Crystal  Symmetry  Functional  Remark  CBM effective mass [m0]
SnSi9  I-4  GFN1-xTB (tight binding)  doubtful  0.40
zirconium orthogermanate  Pmn2_1  DFT-PBE  -  0.38